Computed values

harmonic transition-state theory on r2SCAN+rVV10//rev-vdW-DF2 predicts that AlH₂F* → AlH₂* + F* on D0₂₃-ZrAl₃(110), Al-terminated (remark: the same calculation in rev-vdW-DF2 missed its lab check on barriers) has a log10 of the forward rate constant in s⁻¹ at 200 °C of 6.8, a log10 of the forward rate constant in s⁻¹ at 300 °C of 7.9, a log10 of the forward rate constant in s⁻¹ at 400 °C of 8.7, a log10 of the reverse rate constant in s⁻¹ at 300 °C, per site at unit coverages of 9.7 and a log₁₀ of the surface reaction probability per collision from the gas phase at 300 °C of 0.0.